DFT results

Q: What does SevenNet-0 (machine-learned potential) give for Pt₂Ti₂GeSi (space group #160)?
A: The bulk modulus is 150 GPa.